DFT results

Formula	System	Functional	Remark	Change in hafnium 4f7/2 binding energy from Hf bound to 4 N in tetrakis(dimethylamino)hafnium gas [eV]	Initial-state contribution to the Hf 4f7/2 core-level shift relative to Hf bonded to 4 N in gaseous Hf(NMe2)4 [eV]	ΔBE_FS of Hf 4f7/2 relative to Hf bonded to 4 N in gaseous Hf(NMe2)4 [eV]
HfO2(001) (monoclinic, hydroxylated, bridging OH at 7.6 nm⁻²)	Hf atom (in C4H12HfN2; bonded to 2 N, and to 3 O of the surface) of the adsorbed product of the step O-H* + O-Hf(NMe2)3* → (O)2Hf(NMe2)2* + HNMe2 (earlier: Hf(NMe2)4 binds at O-H and loses NMe2 as HNMe2), at a coverage of 0.95/nm²	r²SCAN ΔSCF on r²SCAN+rVV10 geometries	not checked against measurements; the product may have lower forms; less sure for a transition metal in a compound	0.68	1.46	-0.78